- bulk diffusion of fluorine in bcc molybdenum: r²SCAN (remark: this method missed its lab check) energy of substitutional F above the most favourable F configuration there 0.00 eV, energy penalty for interstitial occupancy by F relative to its most stable state there 0.35 eV
- SiC (P63mc), In on Si's site at the double Shockley stacking fault (6,2) on (0001), 4H polytype, Zhdanov numbers counted towards the Si face, charge -1, relative to its hexagonal site in the bulk on the polar fault's lower-energy side: PBEsol on rescaled r²SCAN geometries (VASP) (remark: not checked against measurements; uncertain by about 0.01 eV from the potential step across the fault) site energy at 0.9 Å from the fault center toward the anion face (cubic stacking) 0.217 eV, segregation energy in a cubic-stacked layer 1.6 Å from the fault centre towards the cation face 0.151 eV, segregation energy in a cubic-stacked layer 4.1 Å from the fault centre towards the cation face 0.081 eV
- non-crystalline In–Ga–Zn oxide with [In]:[Ga]:[Zn] = 1:1:2, Zn atom (bonded to 4 O; 3.38 Å from the defect) at an O vacancy holding one H (charge -1; as H on metal; the missing O was bonded to 1 In, 1 Ga and 2 Zn; nearest metals Zn at 2.0 Å, Ga at 2.0 Å, In at 2.1 Å, Zn at 2.3 Å and Zn at 3.4 Å): HSE06 on r²SCAN geometries (remark: such values missed their lab check; a learned potential made the glass; it may ionize in a larger cell; metals trap two of the electrons, and in HSE06 such forms are almost never as stable as charge +1) C_Q(⁶⁷Zn) 25.5 MHz
- oxygen vacancy in amorphous In–Ga–Zn–O (In:Ga:Zn = 2:1:1), 3-site average, 1 In + 2 Ga around O, E$_{F}$ = E$_{CBM}$, chemical potential from ½O$_{2}$: HSE (remark: a learned potential made the glass; not checked against measurements) E$_{form}$, charge state +2 3.16 eV
- the gas-phase dissociative ionization e⁻ + HfMe(NMe2) → Hf(NMe2)⁺ + CH3 + 2 e⁻: ωB97M-V//ωB97X-D3(BJ) (remark: not checked against measurements; the spin-orbit correction may lower a closed shell slightly too much) thermodynamic energy threshold E$_{thr}$ at 0 K 8.92 eV
- charge-compensated Sr-doped tetragonal ZrO$_{2}$ (P42/nmc) with Sr on 3.12% of cation sites and vacancies on 1.56% of O sites, in-plane cell vectors of the polar phase's (001) plane scaled by +1% biaxial strain, own orientation of lowest energy, one special quasi-random Zr$_{31}$SrO$_{63}$ cell: GGA-PBEsol (remark: not checked against measurements; the tetragonal cell is distorted, and is tetragonal only on average) mean optical dielectric constant 5.39
- interstitial hydrogen in an amorphous Al$_{2}$O$_{3}$ stack between TiN(001) electrodes, N = 8.6×10¹³ cm⁻², 1.1 Å from the electrode's outermost plane at interface 1: r²SCAN (remark: one site in one model; only its sign was checked against measurements) change in n-type Schottky barrier height, ΔSBH_n (positive with rising EWF) -0.07 eV
- SrCu2As2 (I4/mmm), r2SCAN structure: r²SCAN + spin-orbit coupling + Boltzmann transport with a constant relaxation time (remark: the same calculation in r2SCAN missed its lab check on Hall coefficients for a constant mean free path) normal Hall coefficient at 295 K (low field along a, negative for n-type conduction) 7.68 ×10⁻¹⁰ m³/C, low-field ordinary Hall coefficient R$_{H}$ at 295 K for B ∥ c 0.977 ×10⁻¹⁰ m³/C, low-field ordinary Hall constant at 295 K, averaged over field directions (positive if hole-like) 5.45 ×10⁻¹⁰ m³/C
- dissociative attachment of a free electron to ClO$_{2}$F (gas phase, products ClO$_{2}$⁻ and F): CCSD(T)//ωB97X-D3(BJ) (remark: not checked against measurements) thermodynamic energy threshold E$_{thr}$ at 0 K -0.03 eV
- NH$_{3}$-promoted aqueous-phase hydrolysis of the Si-O linkage in the Si(OSiH$_{3}$)$_{2}$(OH)-OSiH$_{3}$ cluster representing SiO$_{2}$, 3 extra explicit H2O, [etchant] = 1 M, associative pathway: LC-ωPBE-D3(BJ)/SMD//B3LYP-D4 (remark: this method missed its lab check) Gibbs free energy of association of the separated reactants into the reactant complex at 25 °C 11.9 kJ/mol, Gibbs free energy of the first transition state (Si-O bond formation and H transfer) relative to the separated reactants at 25 °C 56.7 kJ/mol, relative Gibbs energy of the intermediate adduct (25 °C, separated reactants taken as zero) 33.1 kJ/mol, G(TS2) − G(separated reactants) for the Si–O bond-breaking step at 25 °C 59.0 kJ/mol, ΔG$_{PC}$ relative to isolated reactants (T = 25 °C) 20.6 kJ/mol
- Nb (Im-3m, no. 229), under (123)[11-1] shear, all other stress components relaxed: r²SCAN (remark: the structure may change to another form before the highest stress) relative change in shear-plane spacing at 17.5% shear strain 4.4 %, relative change in shear-plane spacing at 21% shear strain 4.8 %, relative change in shear-plane spacing at 24.5% shear strain 5.2 %, relative change in shear-plane spacing at 26.2% shear strain 5.3 %
- bare (0001) face of ruthenium, 1,3-dimethylimidazol-2-ylidene adsorbed, 1.01 nm² surface unit cell, gas-phase pressure of 10 Pa: transition-state theory on optB88-vdW//r²SCAN+rVV10 (remark: not checked against measurements) log10 of the equilibrium fractional coverage of the molecular (non-dissociated) precursor state at 250 °C, ignoring its reactions 0.0
- amorphous InGaZnO$_{4}$ cooled from the melt at 3 K/ps, O atom (bonded to 1 In, 1 Ga and 1 Zn at 1.83 to 2.07 Å), non-defective cell, melt-quench realization 8: r²SCAN (remark: such values missed their lab check; a learned potential made the glass; the sign means little, as η is near 1) ¹⁷O C_Q 2.99 MHz, EFG asymmetry parameter η 0.94
- uncovered W(100) substrate, one impact of a neutral 15 eV He atom, normally incident, aimed 1.41 Å from one top-layer W atom and 1.74 Å from another, substrate temperature 0 K, depths relative to the highest substrate atom, negative above it: r²SCAN molecular dynamics (remark: one trajectory, not a mean) E$_{kin}$ of the slab at 17.5 fs 0.42 eV, E$_{kin}$ of the slab at 18.6 fs 0.76 eV, E$_{kin}$ of the slab at 25.7 fs 1.66 eV, E$_{kin}$ of the slab at 31.4 fs 1.62 eV, E$_{kin}$ of the slab at 34 fs 1.52 eV, E$_{kin}$ of the slab at 39.2 fs 1.29 eV
- Gd-doped polar orthorhombic ZrO$_{2}$ (Pca2₁) with Gd on 12.5% of cation sites and charge-compensating vacancies on 3.12% of O sites, (111) film, +2% biaxial strain, one Zr$_{28}$Gd$_{4}$O$_{62}$ SQS: r²SCAN (remark: not checked against measurements; the polar phase is strongly distorted; a more distorted form of the stress-free polar phase is lower; linear only in small fields) average clamped static dielectric constant 35.2, clamped out-of-plane dielectric constant of the film (static) 32.2, static dielectric constant for E ∥ a (long axis), clamped cell 22.9, constant-strain static dielectric constant, b-axis component 32.5, low-frequency dielectric constant along [001], the polar axis, at constant strain 50.3
- the aqueous conversion of [Sc(C2H6O7P2)(H2O)5]⁺ (capped trigonal prismatic, singlet, ligand bound by 2 phosphoryl O, protonated at alcohol O and phosphoryl O ×2) to [Sc(C2H6O7P2)(H2O)6]⁺ (square antiprismatic, singlet, ligand bound by 2 phosphoryl O, protonated at alcohol O and phosphoryl O ×2), balanced by liquid water; ligand, in any protonation state: 1-hydroxyethane-1,1-diphosphonate: PBE0-D3(BJ)/SMD//B3LYP-D4 with no outer waters (remark: not checked against measurements) change in standard Gibbs free energy at 25 °C 11.5 kJ/mol
- gaseous ReO3H, name: hydridotrioxorhenium: binary-encounter-Bethe (BEB) theory on Hartree-Fock orbitals with an ωB97M-V threshold (remark: not checked against measurements; Hartree-Fock's electronic state may differ from DFT's) σ$_{ion}$ (total, electron impact, 15 eV) 0.198 Å², σ$_{ion}$ (total, electron impact, 20 eV) 1.43 Å², σ$_{ion}$ (total, electron impact, 30 eV) 3.96 Å², σ$_{ion}$ (total, electron impact, 50 eV) 6.43 Å², σ$_{ion}$ (total, electron impact, 70 eV) 7.32 Å², σ$_{ion}$ (total, electron impact, 100 eV) 7.63 Å²
- substitutional Ge_(1−x)Sn_x (Fd-3m, x = 3.12%, [Sn] = 1.4×10²¹ cm⁻³), periodically repeated neutral dopants, lattice constants fixed at the undoped r2SCAN values: r²SCAN (remark: not checked against measurements) calculated E$_{g}$(strained) − E$_{g}$(unstrained) for the dopant-induced lattice strain alone -0.051 eV
- oxygen vacancy defect in an amorphous ZrO$_{2}$ capacitor with top and bottom Pt(111) electrodes, in a-ZrO$_{2}$, 9.6 Å from the outermost atomic plane of the electrode at interface 1, coordinated by 4 Zr, 9.9×10¹³ cm⁻²: r²SCAN (remark: one site in one model; includes a wider rearrangement of the stack; a lone defect's would differ; not checked against measurements) formation energy with the electron reservoir at the electrode Fermi level and O$_{2}$ molecules as the atomic reservoir 2.53 eV, energy cost of moving oxygen from this site to an interstitial site deep in the electrode (negative when favourable) 3.43 eV, E(O moved to nearer interface) − E(O at this site) 1.01 eV
- amorphous SiO2 with 4.1 OH per nm², isopropoxodimethylaluminium adsorbed on a full inhibitor layer of (dimethylamino)trimethylsilane (bound by SiMe3(NMe2) + H* → SiC3H9* + C2H7N; 2.8 per nm²), 1.45 nm² cell, gas at 10 Pa: transition-state theory on ωB97M-V//r²SCAN+rVV10 (remark: not checked against measurements; one patch of a glass that a learned potential made; the slab has a lower form; with estimated vibrations) log10 of the equilibrium fractional coverage of the molecular (non-dissociated) precursor state at 250 °C, ignoring its reactions -7.1
- a single Ru adatom on Cu(111) with Pb in a quarter of its top layer: RPBE (remark: not checked against measurements; the adatom is metastable, as it's lower once it enters or rearranges the surface; functionals disagree on its spin; the added element's arrangement is assumed) E$_{d}$ (hopping, easiest direction) 0.781 eV, E$_{a}$ for exchange with a surface atom 1.002 eV
- zinc blende AlN with Ca on 4.17% of the cation sites and O on 4.17% of the anion sites, stress-free, one quasi-random Al46Ca2N46O2 cell: HSE06 on r²SCAN+rVV10 geometries (remark: this method missed its lab check) calculated E$_{gap}$ (counting any defect levels) 4.00 eV
- Si–N bond scission by aqueous HF/HCl in the SiN_x model cluster SiF$_{3}$-N(SiH$_{3}$)$_{2}$, explicit solvation by 3 extra waters, 1 molar etchant in preassociated form, associative channel: ωB97M-V/C-PCM//B3LYP-D4 (remark: this method missed its lab check) Gibbs free energy of association of the separated reactants into the reactant complex at 25 °C 35.7 kJ/mol, ΔG of TS1 for Si-F bond formation at 25 °C with respect to the separate reactants 54.0 kJ/mol, Gibbs free energy of the first intermediate (adduct) relative to the separated reactants at 25 °C 50.2 kJ/mol, G$_{rel}$ of the 2nd TS (H transfer, 25 °C, reference: reactants at infinite separation) 49.4 kJ/mol, G(INT2, adduct) − G(separated reactants) at 25 °C 8.0 kJ/mol, ΔG(25 °C) for separated reactants → TS3 (H transfer accompanying Si–O formation) 12.9 kJ/mol
- the gas-phase ion-pair formation e⁻ + TaCl3(OiPr) → TaCl3⁻ + OiPr⁺ (rearranged) + e⁻: r²SCAN-D4//ωB97X-D3(BJ) (remark: not checked against measurements; a ground state's spin is unsure) thermodynamic energy threshold E$_{thr}$ at 0 K 8.97 eV
- Rh(CO)$_{3}$* fragmentation step giving Rh(CO)$_{2}$* + CO* on an Rh(111) slab: rev-vdW-DF2 Rh–O distance in the transition state, breaking bond 3.22 Å, transition-state imaginary-mode wavenumber with immobile slab atoms, sign dropped 63 cm-1, transition-state net Bader charge of the adsorbate -0.47 e, zero-point energy contribution to the forward activation barrier -0.01 eV
- GaN(10-10) facet whose top Ga atoms each carry one NH$_{2}$ and whose top N atoms each carry one H, etch step *Ga + *NH2 + HF(g) → *Ga-F + NH3(g) (HF turning NH2 into NH3), computational cell spanning 0.99 nm² in the surface plane: r²SCAN+rVV10 HOMO level of the slab before the etch step (E$_{vac}$ = 0) -5.09 eV, lowest unoccupied orbital energy of the initial slab on the absolute vacuum scale -2.53 eV, highest occupied energy level of the slab relative to vacuum after the reaction step and removal of any gaseous product -5.39 eV, bottom of the slab's unoccupied states relative to vacuum at the end of the step, with any evolved gas removed -2.83 eV
- bare (0001)-oriented α-Al$_{2}$O$_{3}$ substrate, ordered monolayer of the thiol C2H6S (R-SH → RS* + H*, R = ethyl, H* on a surface anion), molecules packed at 2.56 per nm², 1 to a cell: BEEF-vdW on rev-vdW-DF2 geometries (remark: not checked against measurements) reaction energy per molecule relative to the uncoated surface and gas-phase molecules (negative = favorable) -1.41 eV
- wurtzite AlN co-doped with Be (8.33% of cation sites) and Zr (8.33% of cation sites), fully relaxed, single Al$_{40}$Be$_{4}$Zr$_{4}$N$_{48}$ SQS, single domain: r²SCAN (remark: not checked against measurements) e33 piezoelectric coefficient 1.79 C m⁻², e31 piezoelectric coefficient -0.63 C m⁻², e15 piezoelectric coefficient -0.27 C m⁻², substrate-clamped piezoelectric coefficient (e$_{31}$,f) -1.31 C m⁻²
- one C atom interacting with a free-standing 1H-WS$_{2}$ monolayer containing one V_S on its top face: r²SCAN+rVV10 (remark: r2SCAN+rVV10 missed the one such barrier measured; bonds of the sheet break open) transition-state energy E$_{TS}$ for penetration (isolated-atom reference) -1.79 eV
- non-crystalline In–Ga–Zn oxide with [In]:[Ga]:[Zn] = 1:3:2, Ga atom (bonded to 5 O; to 6 O without the defect; 2.22 Å from the defect) at an O vacancy holding one H (charge -1; as H on metal; the missing O was bonded to 2 Ga and 1 Zn; nearest metals Zn at 1.2 Å, Ga at 1.8 Å, Ga at 2.2 Å, Zn at 3.1 Å and Zn at 3.6 Å): HSE06 on r²SCAN geometries (remark: such values missed their lab check; a learned potential made the glass; metals trap two of the electrons, and in HSE06 such forms are almost never as stable as charge +1; includes a lasting rearrangement of the glass) ⁷¹Ga quadrupole coupling constant (C_Q) -11.5 MHz
- gaseous GaCl3(thf), name: trichloro(tetrahydrofuran)gallium: ωB97M-V without VV10//ωB97X-D3(BJ) (remark: not checked against measurements) mean static electronic polarizability ⟨α⟩ 17.5 Å³
- amorphous Si3N4 with 4.3 NH2 and 4.3 NH per nm², tricarbonyl(1,3-cyclohexadiene)ruthenium adsorbed, 1.16 nm² cell: r²SCAN+rVV10 (remark: one patch of a glass that a learned potential made; the slab has a lower form) nearest-neighbour distance from the molecule's H to surface Si 2.97 Å, sum of the Bader net atomic charges over the adsorbed molecule -0.03 e